LuGa3 (Pm-3m), (221) surface by DFT (PBEsol) → work function 3.94 eV
MgSb2 (Immm, #71) by r2SCAN+rVV10 → magnetization M 0.00 μB/atom